Simulation summary

We ran rev-vdW-DF2//r²SCAN+rVV10 on the reaction H(g) → H(surface) on Si(111), with one H on each top Si atom, after adsorbing 3.5 H per nm² (1.15 nm² cell) (remark: r2SCAN+rVV10 missed its lab check on metals; a rebuilt layer, which a real surface needn't reach) and found that its avg. reaction energy, zero to current coverage is -2.16 eV.

We ran rev-vdW-DF2//r²SCAN+rVV10 on the reaction 1/2 Cl2(g) → Cl(surface) on bare Al(100) following chlorine adsorption, 6.3 × 10¹⁴ cm⁻² Cl added (1.27 nm² supercell) (remark: r2SCAN+rVV10 missed its lab check; a rebuilt layer, which a real surface needn't reach) and found that its avg. reaction energy, zero to current coverage is -2.24 eV and its mean differential reaction energy over the coverage step from 3.1 per nm² to this coverage is -2.27 eV.